Simulation summary

Compound & Case & Functional & Remark & ¹¹⁵In isotropic hyperfine coupling constant [MHz] & Principal value of A(¹¹⁵In) with the smallest magnitude [MHz] & A_mid(¹¹⁵In) (hyperfine principal value of intermediate magnitude) [MHz] & ¹¹⁵In hyperfine coupling tensor principal component (largest in magnitude) [MHz] \\
\hline
amorphous phase of InGaZnO₄ (3 K/ps quench) & In atom (neighbours O at 2.05, 2.14, 2.15, 2.15 and 2.31 Å; nearest metal Zn at 2.97 Å; 2.11 Å from the defect) with the most spin in its sphere at an O vacancy with one H 2.5 Å away (charge 0; as H on metal; the missing O was bonded to 3 In; the metals nearest to the vacant site are In at 2.1 Å, In at 2.1 Å, In at 2.2 Å, Zn at 2.9 Å and Ga at 3.5 Å) & HSE06 on r2SCAN geometries & not checked against measurements; a learned potential made the glass; it may ionize in a larger cell; this method's Ga and In couplings were 30 to 70% too small in two measured radicals; the isotropic part lacks core polarization; this form is never the stable one in HSE06 & 1239 & 1190 & 1192 & 1334 \\